crystal, space group, method, cell volume per atom [Å3/atom]
Pt2SnSb, Pmma, r2SCAN, 21